Simulation summary

Within r2SCAN, La₂AlSi₂ [Cmcm, #63] is found to have an E_form of -0.74 eV/atom. Tl₂SnF₆ [P3̄m1, #164] was studied in r2SCAN, where its E_form equals -2.46 eV/atom. LaRh₃Ge [P4mm, #99] was studied in r2SCAN, where its E_form equals -0.69 eV/atom. Within rev-vdW-DF2, PbIO₂Cl [I4mm, #107] is found to have an E_form of -0.72 eV/atom. Within r2SCAN, LaRh [P6₃/mmc, #194] is found to have an E_form of -0.53 eV/atom. As measured, LaRh (Cmcm) has a formation enthalpy of -113 kJ/mol (298 K, high temperature calorimetry). face-centered tetragonal indium was studied in PBE, where its E_form equals 0.00 eV/atom. Within r2SCAN, rhombohedral K₂LiAlF₆ [R3̄m, #166] is found to have an E_form of -3.49 eV/atom. Within r2SCAN+rVV10, Li4IrRe3O8F16 [Pmm2] is found to have an E_form of -2.27 eV/atom. Within PBE, EuIr₂B₂ [I4/mmm, #139] is found to have an E_form of -0.60 eV/atom. Ba₂IrGa [Pnma, #62] was studied in r2SCAN, where its E_form equals -0.47 eV/atom. Within r2SCAN, Ho₃Ir [Pnma, #62] is found to have an E_form of -0.67 eV/atom. RbAlP₂O₆Cl₂ [P3̄m1, #164] was studied in r2SCAN, where its E_form equals -2.36 eV/atom. Y2Tc [I4/mcm] was studied in PBE, where its E_form equals 0.01 eV/atom. K2HfF6 [C2/c] was studied in r2SCAN, where its E_form equals -3.71 eV/atom. Within r2SCAN+rVV10, Ga₂UO₆ [P3̄1m, #162] is found to have an E_form of -2.61 eV/atom. Within PBE, AuCu3-type ThSn₃ is found to have an E_form of -0.44 eV/atom.